Rb2Pb2Se3 (C2/c) by HSE → calculated least direct gap 2.00 eV